Calculated properties

At the TM level, Mg$_\text{In}^{0}$ in Mg-In-Al compound Mg$_9$In$_2$Al [P4/mmm, No. 123] (supercell size: 48 atoms, reference: pure elements) (remark: doubtful: it includes the strain energy of another functional's geometry) shows a formation enthalpy of 0.44 eV.

At the r2SCAN meta-GGA level, a neutral In vacancy (site 2 of 2) in MgIn2GeO6 [R3] (40-atom cell) shows a mean outward displacement of first-shell atoms from the defect site of 0.146 angstrom and a largest host-atom relaxation distance of 0.181 angstrom.

At the DFT (PBEsol) level, Mo$_\text{i}^{0}$ in MoAs (molybdenum arsenide) [P3m1, No. 156] (simulation box of 36 atoms) shows an average DOS within approximately ±0.4 eV of the Fermi level of 0.522 states/eV per atom.

At the HSE06 hybrid DFT level, the (100) surface plane of Mg-Rh-Al compound Mg$_2$Rh$_2$Al [P4/mbm, No. 127] (6.3 Å thin film) shows a WF of 3.69 eV.

At the r2SCAN meta-GGA level, a neutral S vacancy (next to 1 Ta and 2 W) in a sheet of TaW2SnS8 (36-atom cell) shows an average DOS within approximately ±0.4 eV of the Fermi level of 0.328 states/eV per atom.

According to PET-MAD-S 1.6 (machine-learned potential), the Sr-Mg-Sn compound Sr$_2$MgSn [Fm$\bar{3}$m, No. 225] has a wavenumber of the lowest-lying optical phonon at the Brillouin zone centre (negative if imaginary) of 76.81 cm⁻¹.

At the MVS level, Sn substituting for Mn in MnNiF6 [R-3] (1 in 4) shows a total magnetic moment per cell of 16.99 μB and a largest local spin magnetic moment μ$_{spin}$ of 3.043 μB.

According to DFT (PBEsol), the (110) surface plane of RbKAuAs (rubidium potassium gold arsenide) [Ama2, No. 40] (9.7 Å thin film) has an E$_{surf}$ of 0.48 J/m2.